Pb2Se5 (C2), (100) surface by r2SCAN+rVV10 -> surface energy γ 0.20 J/m²
orthorhombic AgSCN(0 0 1) slab by DFT-r2SCAN -> surface energy γ 0.10 J/m²
CuFe4AlS8 (R3m), (11-20) surface by DFT-r2SCAN -> surface energy γ 0.58 J/m²
orthorhombic HfWRe2N6(2 0 3) slab (Cmcm, #63) by DFT-r2SCAN -> surface energy γ 2.47 J/m²
tetragonal Zn2BeS3(1 1 6) slab (P-4m2, #115) by DFT-r2SCAN -> surface energy γ 0.55 J/m²
AgSi2As3 (Cmc21), (100) surface by DFT-r2SCAN -> surface energy γ 0.48 J/m²
tetragonal Cs2PdI2Cl4(1 0 1) slab (I4/mmm, #139) by r2SCAN+rVV10 (remark: may be polar) -> surface energy γ 0.30 J/m²
tetragonal NaVN2(1 0 1) slab (I-42d, #122) by DFT-r2SCAN -> surface energy γ 1.52 J/m²
CoNiBe2 (I4/mmm), (112) surface, no spin by DFT-r2SCAN -> surface energy γ 3.20 J/m²
tetragonal KSr3Ta4O12(1 1 2) slab (P4/mmm, #123) by DFT-r2SCAN -> surface energy γ 1.35 J/m²
trigonal ZrS2(0001) slab (P-3m1, #164) by r2SCAN+rVV10 -> surface energy γ 0.16 J/m²
triclinic Hg2VO3(0 1 0) slab (P-1, #2) by DFT-r2SCAN (remark: perhaps lowered by a distortion) -> surface energy γ 0.30 J/m²
rhombohedral ScSbTe3(01-12) slab (R-3, #148) by r2SCAN+D4 -> surface energy γ 0.30 J/m²
tetragonal Ta2WSb(2 1 0) slab (P4_2/mmc, #131) by r2SCAN+rVV10 -> surface energy γ 2.41 J/m²
trigonal Ca2PtInGaAs3(10-12) slab (P3m1, #156) by r2SCAN+rVV10 -> surface energy γ 0.97 J/m²
hexagonal CaCu4Au(11-20) slab (P-6m2, #187) by DFT-r2SCAN -> surface energy γ 1.23 J/m²